DFT results

| compound | case | method | remark | length of the new Mo-N bond in the product [angstrom] |
|---|---|---|---|---|
| a-Si2N2O with mixed termination (1.7 NH2 + 3.4 OH + 3.4 NH per nm²) | reaction N-H* + MoCl5 → N-MoCl4* + HCl, 1.18 nm² cell | r²SCAN+rVV10 | its edge-sharing tetrahedra may be unusually reactive; one patch of a glass that a learned potential made; the slab has a lower form | 1.88 |